DFT results

3C-SiC, Mn dopant on a C site, q = +2, 3 unpaired spins, Mn relaxed into an interstitial-vacancy-like geometry / HSE06 (partly with r²SCAN force constants) + T-matrix (remark: not checked against measurements; the defect's scattering is probably a little low; a weak resonance can come from the cell's size; leaves out scattering by the defect's spin or reorientation; from a small supercell, whose images affect the defect strongly) / resonance frequency for phonon scattering: 4.1 THz
methylated a-SiO2 (SiOCH model) with 2.8 Si-CH3 and 1.4 OH per nm², tricarbonyl(trimethylenemethane)ruthenium adsorbed on a full inhibitor layer of pivalic acid (bound by tBuCOOH + OH* → C5H9O2* + H2O; 0.7 per nm²), in-plane cell area 1.45 nm², pressure of the gas 10 Pa / transition-state theory on r²SCAN+rVV10 (remark: not checked against measurements; one patch of a glass that a learned potential made; the slab may have a lower form; with estimated vibrations) / log10 of the equilibrium site occupancy (fraction of sites) by the intact molecule at 250 °C, neglecting reactions: -9.1
a-In–Ga–Zn–O with cation ratio In:Ga:Zn = 1:1:2, Ga atom (bonded to 4 O; 3.62 Å from the defect) at an O vacancy holding two H (charge +2; as one H on metal and a hydroxyl; the missing O was bonded to 1 In and 3 Zn; nearest metals Zn at 2.0 Å, Zn at 2.0 Å, In at 2.1 Å, Zn at 2.4 Å and Zn at 3.6 Å) / LAK on r²SCAN geometries (remark: such values missed their lab check; a learned potential made the glass; the sign means little, as η is near 1) / C_Q (e²qQ/h) of ⁷¹Ga: -17.8 MHz
a-Si3N4 with an areal density of 4.3 per nm² for NH2 and 4.3 per nm² for NH, bis(ethylcyclopentadienyl)ruthenium adsorbed on a full inhibitor layer of butylamine (bound by BuNH2 → C4H11N*; 1.7 per nm²), less one molecule per cell,, 1.16 nm² periodic slab model / transition-state theory on HSE06-D3(BJ)//r²SCAN+rVV10 (remark: not checked against measurements; one patch of a glass that a learned potential made; the slab has a lower form; with estimated vibrations) / Arrhenius activation energy of molecular desorption at 250 °C: 1.01 eV / log10[k_des,mol (s⁻¹)] at 150 °C: 6.2 / log10[k_des,mol (s⁻¹)] at 250 °C: 8.5 / log10[k_des,mol (s⁻¹)] at 350 °C: 10.0
monoclinic (P21/c) Hf0.5Zr0.5O2 with Er on 6.25% of the cation sites and compensating vacancies on 1.56% of the O sites, stress-free, one quasi-random Hf15Zr15Er2O63 cell / HSE06 hybrid DFT (remark: not checked against measurements; 4f levels left out) / theoretical energy gap (counting any defect levels): 5.3 eV
reaction Ni(CH2CHCH2)(Cp)* → Ni(CH2CHCH)(Cp)* + H* on Si-terminated NiSi2(111) / harmonic transition-state theory on optB88-vdW//rev-vdW-DF2 (remark: the same calculation in rev-vdW-DF2 missed its lab check on barriers) / log10 of the forward rate constant in s⁻¹ at 200 °C: -0.1 / log10 of the forward rate constant in s⁻¹ at 300 °C: 2.1 / log10 of the forward rate constant in s⁻¹ at 400 °C: 3.8 / log10 of the reverse rate coefficient in s⁻¹ per surface site at 300 °C, for unit coverages of the reacting species: -2.2 / common logarithm of the reaction probability per molecule striking the surface from the gas at 300 °C: -0.6
gaseous ZnMe2(NCMe), name: (acetonitrile)dimethylzinc / ωB97X-D3(BJ) / Hirshfeld charge on Zn: 0.43 e / net charge on each methyl ligand from Hirshfeld population analysis: -0.28 e / Hirshfeld charge on the acetonitrile ligand: 0.13 e
amorphous SiO2 film on amorphous InGaZnO4, O atom (bonded to 1 H at 0.98 Å, 1 Zn at 2.09 Å and 2 In at 2.23 to 2.26 Å; bonded to the added H; 2.5 Å into the amorphous InGaZnO4 from the interface) at a Ga vacancy with added H (charge -2; 2.9 Å into the amorphous InGaZnO4 from the interface) in a stack / PBEsol ΔSCF on HSE06 geometries (remark: atoms' shifts narrowly missed their lab check; one small model of the interface; includes a wider rearrangement of the stack) / O 1s CLS vs. mean BE inside defect-free a-InGaZnO4: 0.48 eV / initial-state contribution to the O 1s core-level shift relative to the mean line position inside defect-free amorphous InGaZnO4: -0.20 eV / final-state shift ΔE_FS(O 1s) vs. the mean line inside a-InGaZnO4 without the defect: 0.68 eV
indium gallium zinc oxide [R3m, rhombohedral], Cr_Zn, under the most favourable growth conditions for the dopant, Δμ_Cr = -1.77 eV and Δμ_Zn = -0.21 eV relative to the elemental phases / r²SCAN with HSE06 band edges (remark: an unsure finite-size correction; not checked against measurements) / formation energy at the VBM for charge state +4: -4.99 eV / formation energy at the VBM for charge state +3: -4.63 eV
Ga2O3 with an amorphous structure, Ga atom (neighbours O at 1.89, 1.99, 2.01 and 2.02 Å; nearest metal Ga at 3.10 Å; 2.43 Å from the defect) with the most spin in its sphere at an O vacancy holding two H (charge +1; as one H on metal and a hydroxyl; the missing O was bonded to 3 Ga; nearest metals Ga at 1.9 Å, Ga at 1.9 Å, Ga at 2.5 Å, Ga at 3.3 Å and Ga at 3.5 Å) / LAK on r²SCAN geometries (remark: not checked against measurements; a learned potential made the glass; the isotropic part lacks core polarization; this form is never the stable one in HSE06) / isotropic ⁶⁹Ga hyperfine interaction A_iso: 3903 MHz / smallest-magnitude ⁶⁹Ga A-tensor principal value: 3838 MHz / intermediate-magnitude ⁶⁹Ga A-tensor principal component: 3844 MHz / ⁶⁹Ga hyperfine coupling A_zz (largest-magnitude principal value): 4027 MHz
Al(CH3CH(CH2)CH3)(EtCp) adsorbed on Al/Co-terminated CoAl(110) / rev-vdW-DF2 (remark: the program warned about an electronic state) / smallest bond length between Al of the adsorbate and Co of the surface: 2.44 Å / shortest bond from adsorbate Al to surface Al: 2.55 Å / smallest bond length between C of the adsorbate and Co of the surface: 2.07 Å / smallest bond length between C of the adsorbate and Al of the surface: 2.23 Å / longest intra-adsorbate Al-C bond length: 2.24 Å / maximum C-C bond length within the adsorbate: 1.54 Å
α-aluminum oxide [R-3c, rhombohedral], W_i, ground-state structure at each charge state q / r2SCAN meta-GGA (remark: the supercell may bias an open shell's anisotropy; not checked against measurements) / sensitivity of the defect formation energy to biaxial tensile strain in the (001) plane, charge state +1, electron chemical potential at the VBM: -416 meV/% / strain derivative of the defect formation energy for uniaxial stress along [100] (tensile strain positive), charge state +1, E_F at the VBM, minimum over defect orientations: -163 meV/% / strain coefficient of the formation energy (tension positive) for uniaxial loading along [100] with free lateral relaxation, most positive over orientations, charge +1, Fermi level at E_V: -137 meV/%